| crystal | system | method | remark | result |
|---|---|---|---|---|
| O vacancy with added N near the amorphous HfO2/amorphous InGa3Zn2O8 interface | 1.0 Å into the amorphous HfO2 from interface 1 | r2SCAN | one site in one model; one charge is only metastable; the defect moves or rebonds away from this site; includes a wider rearrangement of the stack; the same calculation in HSE06 missed its lab check | +4/+3 CTL referenced to the VBM of amorphous InGa3Zn2O8 1.83 eV |
| N on O's site near the interface of amorphous Al2O3 on amorphous InGa3Zn2O8 | 2.5 Å into the amorphous InGa3Zn2O8 from interface 1 | HSE06 | one site in one model; the glass itself may hold the carrier; includes a wider rearrangement of the stack; an unsure charge correction; this method missed its lab check | +5/-1 CTL referenced to the VBM of amorphous InGa3Zn2O8 2.22 eV |